Q: What does HSE06 give for Tm2Ge2O7 [P41212] (remark: 4f moments left out)?
A: The total magnetic moment per atom is 0.00 μB/atom.

Task: estimate the r2SCAN result for TlHf2S4 [Pnma].
Answer: theoretical band gap E$_g$ 0.00 eV

Task: estimate the r2SCAN+rVV10 result for rhombohedral La$_9$C$_{48}$O$_8$ [R$\bar{3}$m, #166].
Answer: theoretical band gap E$_g$ 0.00 eV

Task: estimate the r2SCAN result for the (13$\bar{1}$) surface of triclinic Ti$_4$N$_5$ [P$\bar{1}$, #2].
Answer: surface energy γ 1.30 J/m2

Task: estimate the r2SCAN result for rhombohedral Ni$_8$Zn$_3$Si$_{13}$ [R$\bar{3}$, #148].
Answer: density ρ 5.43 g/cm3, ΔE vs. competing phases 11 meV per atom, cohesive energy (E$_{coh}$) 4.62 eV/atom and Fermi-level density of states 0.26 per eV per atom

Task: estimate the band alignment in G0W0 (on r2SCAN's bands) result for the (110) surface of orthorhombic Ba$_3$Pb$_2$(BO$_3$)$_3$Br [C222$_1$, #20] (remark: from the mean of two faces 1.0 eV apart).
Answer: ionisation energy of the most stable surface (G₀W₀) 5.89 eV and electron affinity χ at the G_0W_0 level 0.62 eV

Task: estimate the r2SCAN+U result for beta-iron(III) oxide.
Answer: compression modulus 202 GPa
As measured, Fe2O3 (hematite (corundum), R-3c) has a bulk modulus of 225 GPa (298 K, isothermal, K' fixed at 4).

Task: estimate the r2SCAN result for orthorhombic LiAu$_2$ [Cmcm, #63].
Answer: elastic shear modulus 33 GPa and E-modulus 89 GPa